Q: What does PBE0-D3(BJ) give for the gas-phase reaction SF4 → SF3 + F?
A: The S-F distance to the leaving ligand in the reactant is 1.651 Å, the total Wiberg-Mayer bond order to the leaving ligand is 0.60, the relaxed force constant of the bond that breaks is 314 N/m, the Bader charge on the leaving ligand in the reactant is -0.67 e and the electronic dissociation energy to unrelaxed fragments is 459 kJ/mol.